DFT results

When GaAl₃InBP₆ [Cm] is calculated with GGA-PBEsol (remark: doubtful: the cell and its end members may not have kept one structure), the energy of mixing from GaAl4BP6 and GaIn4BP6 in the Cm structure is 18.83 meV/atom. We ran HSE on the (100) surface of Zr2AlSi2 [Immm] (5.8 Å film) (remark: doubtful: it includes the strain energy of another functional's geometry) and found that its surface energy is 1.97 J/m2. We ran HSE on MoGe₅N₈ [Pmna] (long dopant–dopant distance) and found that its theoretical gap between filled and empty levels is 0.726 eV, its net spin moment of the cell is 4 μB and its largest spin moment on one atom is 1.260 μB. When a sulfur atom occupying a chlorine lattice site (S_Cl) in Rb₄AuI₂Cl [P2/m] (substituted fraction x = 1/4) is calculated with GGA-PBEsol, the net spin moment of the cell is 1 μB and the largest spin moment on one atom is 0.843 μB. When the (100) surface of Ni3GeSi2 [P21/m] (11.4 Å film) is calculated with r²SCAN, the work function is 4.80 eV. We ran TM on a niobium atom occupying an aluminum lattice site (Nb_Al) (site 3 of 3) in Al₄CO₄ [Cmc2₁] (4.17% Nb substitution) and found that its theoretical widest gap near the Fermi level is 2.216 eV and its theoretical gap between filled and empty levels is 0.556 eV. We ran HSE on a gold atom occupying a germanium lattice site (Au_Ge) in scheelite-type HfGeO₄ (substituted fraction x = 1/4) and found that its substitution energy is 7.99 eV. We ran HSE on a (010)-oriented film of ordered Hg₀.₇₅Zn₀.₂₅S (film thickness ~8 Å, plane indexed on the ordered lattice, Te replacing the outermost S atoms) and found that its theoretical smallest direct gap is 1.678 eV. We ran HSE on a selenium atom occupying an arsenic lattice site (Se_As) (site 4 of 4) in In₃Al₂PAs₄ [Imm2] (substituted fraction x = 1/20) and found that its theoretical widest gap near the Fermi level is 1.240 eV and its theoretical gap between filled and empty levels is 0.000 eV. When the (100) surface of Y2ScGe2 [P4/mbm] (10.9 Å film) is calculated with DFT-LDA, the density of states within about 0.2 eV of the Fermi level is 0.928 states/eV per atom. When a neutral boron-on-iridium antisite defect (B_Ir) in Ba₂Ir₂BGe₂ [C2/m] (28-atom cell, chemical potentials of the pure elements) is calculated with r2SCAN-L (remark: doubtful: it includes the strain energy of another functional's geometry), the formation energy is 2.25 eV. When the (100) face of Pt₂Pd₂Ni₅ [C2/m] (10.4 Å thin film) is calculated with AM05, the density of states within about 0.2 eV of the Fermi level is 1.754 states/eV per atom, the spin polarisation near the Fermi level is -70.04 % and the largest spin moment on one atom is 0.862 μB. We ran GGA-PBEsol on the (11-20) surface of Ta3VN4 [P-6m2] (7.2 Å film) and found that its net magnetic moment is 0.05 μB/atom. We ran HSE on Tl₂HgSe₂ [Pbam] and found that its theoretical smallest direct gap is 1.609 eV. When a gold atom occupying an aluminum lattice site (Au_Al) in CaF2-type PtAl₂ (substituted fraction x = 1/16) is calculated with r2SCAN+SOC, the density of states within about 0.4 eV of the Fermi level is 0.376 states/eV per atom. When K₂Li₂ThS₄ [C2/m] is calculated with HSE, the theoretical smallest direct gap is 3.531 eV.